Calculated properties

Crystal; Method; Result
As migration along Si¹⁺–O–Pb (Pb on the Si⁴⁺ site) at the Si(110)/SiO2 interface (model A, crossing 34, ∠Si–O–Si = 164°) under +0.7% strain; PET-MAD (a learned potential); "formation energy with the atom's chemical potential taken in crystalline Si 2.59 eV; energy change ΔE of the diffusion jump -0.582 eV"
Si(0)-Si(III)-O hop of B at a rough interface between (001)-oriented silicon and SiO2 (entry 19, 2.35 Å Si-Si bond, 140° Si-O-Si angle); HSE06 (VASP, on a learned potential's structure); "formation energy with the atom's chemical potential taken in crystalline Si 1.92 eV; migration barrier height ΔEm 2.25 eV"
Si hopping along O-Si⁴⁺-O at a Si(110)/SiO2 interface, model A (around 8: Si-O-Si 129° and 153°) at +3.2% strain; r²SCAN (VASP, on a learned potential's structure); "formation energy with the atom's chemical potential taken in crystalline Si 3.48 eV; energy change ΔE of the diffusion jump -0.432 eV"
Si migration along the O–Sn–O path (Sn replacing Si⁴⁺) at the Si(110)/SiO2 interface (model D, around site 28, Si–O–Si angles of 158° and 135°); PET-MAD (a learned potential); "formation energy with the atom's chemical potential taken in crystalline Si 2.87 eV; energy change ΔE of the diffusion jump -1.27 eV"
interfacial Pb migration in Si(001)/SiO2 at ε = +5.2% (model A, O–Si⁴⁺–O path around site 8, θ(Si–O–Si) = 134° and 125°); PET-MAD (a learned potential); "formation energy with the atom's chemical potential taken in crystalline Si 2.40 eV; energy change ΔE of the diffusion jump -0.540 eV"
Ge hop at Si(110)/SiO2 (interface model G, path Si⁰-Ge-CH2 with Ge replacing Si³⁺ and CH2 replacing O, entry #7, Si-Si = 2.42 Å, Si-O-Si = 128°, strain ε = +4.0%); r²SCAN (CP2K, relaxed); "formation energy with the atom's chemical potential taken in crystalline Si 1.76 eV; energy change ΔE of the diffusion jump 0.0379 eV"
Ge hopping along Si¹⁺-Ge(for Si¹⁺)-O at a Si(110)/SiO2 interface, model D (entry 17: Si-Si 2.40 Å, Si-O-Si 128°); PET-MAD (a learned potential); "formation energy with the atom's chemical potential taken in crystalline Si 2.26 eV; energy change ΔE of the diffusion jump 0.000 eV"
interfacial Pt migration in Si(001)/SiO2 at ε = -3.0% (model A, O–Si⁴⁺–O path around site 16, θ(Si–O–Si) = 140° and 162°); PET-MAD (a learned potential); "formation energy with the atom's chemical potential taken in crystalline Si 3.11 eV; migration barrier height ΔEm 3.02 eV"
elementary P diffusion step along the O–Si⁴⁺–O linkage around site 22 (θ(Si–O–Si) = 138°, 155°) at the model C Si(110)–SiO2 interface; PET-MAD (a learned potential); "formation energy with the atom's chemical potential taken in crystalline Si 2.63 eV; energy change ΔE of the diffusion jump 1.71 eV"
O-to-O hopping of carbon across Si⁴⁺ in glassy SiO2 (model A, around site 3, ∠SiOSi = 119° and 126°); PET-MAD (a learned potential); "formation energy with the atom's chemical potential taken in crystalline Si 3.88 eV; energy change ΔE of the diffusion jump -0.444 eV"
elementary N diffusion step along Si⁰→Si²⁺→O at the rough interface of SiO2 with (001)-oriented silicon (entry 21, 2.34 Å Si–Si bond, 141° Si–O–Si angle); PET-MAD (a learned potential); "formation energy with the atom's chemical potential taken in crystalline Si -1.79 eV; migration barrier height ΔEm 4.78 eV"
Pb migration along the O–Sn–O path (Sn replacing Si⁴⁺) at the Si(001)/SiO2 interface under +4.2% strain (model A, around site 8, Si–O–Si angles of 134° and 125°); PET-MAD (a learned potential); "formation energy with the atom's chemical potential taken in crystalline Si -0.933 eV; energy change ΔE of the diffusion jump 0.0251 eV"
Zn diffusing via the O-Si⁴⁺-O path in amorphous SiO2 at a strain of +4.0% (model A, site 80, Si-O-Si bond angles of 138° and 171°); HSE; "formation energy with the atom's chemical potential taken in crystalline Si 1.21 eV; energy change ΔE of the diffusion jump 0.202 eV"
Si hopping along O-Ge(for Si⁴⁺)-CH2(for O) at a Si(111)/SiO2 interface, model A (around 16: Si-O-Si 139° and 152°); r²SCAN (VASP, relaxed, mesh: 3); "formation energy with the atom's chemical potential taken in crystalline Si 2.94 eV; energy change ΔE of the diffusion jump 0.372 eV"
As hopping along Si⁰-Si³⁺-O at a Si(111)/SiO2 interface, model A (entry 12: Si-Si 2.39 Å, Si-O-Si 133°) at -7.0% strain; PET-MAD (a learned potential); "formation energy with the atom's chemical potential taken in crystalline Si 2.56 eV; energy change ΔE of the diffusion jump 1.52 eV"
Si³⁺–O–Ge pathway for Si migration with germanium in place of Si⁴⁺ in model A of the Si(110)–SiO2 interface (across 1, θ(Si–O–Si) = 125°, strain ε = -6.0%); PET-MAD (a learned potential); "formation energy with the atom's chemical potential taken in crystalline Si 2.64 eV; energy change ΔE of the diffusion jump 0.522 eV"
B hopping along Si³⁺-O-Ge(for Si⁴⁺) at a Si(110)/SiO2 interface, model E (across 2: Si-O-Si 121°); HSE06 (VASP, on a learned potential's structure); "formation energy with the atom's chemical potential taken in crystalline Si 3.18 eV; energy change ΔE of the diffusion jump -1.24 eV"
F hopping along Ge(for Si³⁺)-O-Si³⁺ at a Si(110)/SiO2 interface, model D (across 13: Si-O-Si 137°); PET-MAD (a learned potential); "formation energy with the atom's chemical potential taken in crystalline Si -0.404 eV; migration barrier height ΔEm 1.18 eV"
Sb hopping along Si⁴⁺-O-Si⁴⁺ in amorphous SiO2, model A (across 10: Si-O-Si 128°); PET-MAD (a learned potential); "formation energy with the atom's chemical potential taken in crystalline Si 5.06 eV; energy change ΔE of the diffusion jump -0.606 eV"
I diffusion along the Si³⁺-Si³⁺-O path in amorphous SiO2 containing an oxygen vacancy (entry 3, Si-Si distance 2.32 Å, Si-O-Si angle 119°); HSE; "formation energy with the atom's chemical potential taken in crystalline Si -1.66 eV; migration barrier height ΔEm 2.99 eV"
S migration along Si²⁺-O-Si⁴⁺ at the Si(001)/SiO2 interface (model A, across site 15, Si-O-Si angle 142°); PET-MAD (a learned potential); "formation energy with the atom's chemical potential taken in crystalline Si 1.71 eV; energy change ΔE of the diffusion jump 0.422 eV"
Pb hopping along Si⁰-Ge(for Si²⁺)-O at a rough Si(001)/SiO2 interface (entry 7: Si-Si 2.40 Å, Si-O-Si 132°); PET-MAD (a learned potential); "formation energy with the atom's chemical potential taken in crystalline Si 1.41 eV; energy change ΔE of the diffusion jump -1.78 eV"
Tl jump along Si¹⁺→O→Si⁴⁺ (crossing no. 33, θ(Si–O–Si) = 160°) in SiO2/Si(110) interface structure A strained by -3.8%; PET-MAD (a learned potential); "formation energy with the atom's chemical potential taken in crystalline Si 0.919 eV; energy change ΔE of the diffusion jump 3.47 eV"
gallium diffusion via Si⁰–Si²⁺–O in Si(001)/SiO2 interface model A (entry 32, d(Si–Si) = 2.36 Å, ∠Si–O–Si = 142°); HSE; "formation energy with the atom's chemical potential taken in crystalline Si 2.70 eV; energy change ΔE of the diffusion jump -1.80 eV; migration barrier height ΔEm 0.221 eV"
B diffusion path Ge–O–C across bridge 19 (∠Si–O–Si = 148°) in +5.0%-strained Si(001)/SiO2 interface model B with Ge and C substituting for Si²⁺ and Si³⁺ respectively; PET-MAD (a learned potential); "formation energy with the atom's chemical potential taken in crystalline Si 1.19 eV; energy change ΔE of the diffusion jump -0.570 eV"
carbon moving from the NH-substituted O site past Si⁴⁺ to O at the -8.0%-strained interface between Si(110) and SiO2 (model A, Si–O–Si angles of 129° and 153° around site 8); PET-MAD (a learned potential); "formation energy with the atom's chemical potential taken in crystalline Si 3.34 eV; energy change ΔE of the diffusion jump -0.147 eV"
Si³⁺–O–Hf pathway for Si migration with hafnium in place of Si⁴⁺ in model A of the Si(110)–SiO2 interface (across 1, θ(Si–O–Si) = 125°, strain ε = -0.1%); PET-MAD (a learned potential); "formation energy with the atom's chemical potential taken in crystalline Si 3.34 eV; energy change ΔE of the diffusion jump 0.740 eV"
Si migration along C–O–Si⁴⁺ at the Si(001)/SiO2 interface (C substituting for Si²⁺, model A, crossing 6, ∠Si–O–Si = 136°); PET-MAD (a learned potential); "formation energy with the atom's chemical potential taken in crystalline Si -0.138 eV; energy change ΔE of the diffusion jump 1.87 eV"
oxygen atom moving along the Si⁴⁺–O–Si⁴⁺ linkage of the amorphous SiO2 network (structural model C, across 46, Si–O–Si bridging angle of 162°); PET-MAD (a learned potential); "formation energy with the atom's chemical potential taken in crystalline Si 4.99 eV; energy change ΔE of the diffusion jump -6.1e-05 eV"
O–Sn_Si–O hop of Ge at a roughened Si(001)/SiO2 interface (Sn at the Si⁴⁺ position, around 15, θ(Si–O–Si) = 137° and 172°); PET-MAD (a learned potential); "formation energy with the atom's chemical potential taken in crystalline Si 1.71 eV; energy change ΔE of the diffusion jump 0.512 eV"
Al hopping along Si⁰-Si²⁺-O at a Si(110)/SiO2 interface, model A (entry 66: Si-Si 2.34 Å, Si-O-Si 151°); PET-MAD (a learned potential); "formation energy with the atom's chemical potential taken in crystalline Si 1.51 eV; migration barrier height ΔEm 0.92 eV"
O jump along Si(0)–Si(II)–NH (a bridging O replaced by NH) in model B of the interface between Si(001) and SiO2 (case 33, Si–Si distance 2.37 Å, Si–O–Si angle 143°) strained by -4.0%; PET-MAD (a learned potential); "formation energy with the atom's chemical potential taken in crystalline Si -1.01 eV; energy change ΔE of the diffusion jump 4.21 eV"